{"compound": "fluorinated α-Al2O3(0001), θ(F) = 15.3 nm⁻²", "system": "reaction Al* + 3 F* + THF(g) → Al vacancy + AlF3(THF)(g) at a top Al atom (originally bonded to 3 O and 3 F), lateral cell area of 1.37 nm²", "method": "HSE06-D3(BJ)//r²SCAN+rVV10", "remark": "not checked against measurements", "net reaction energy per atom removed [eV]": 2.92}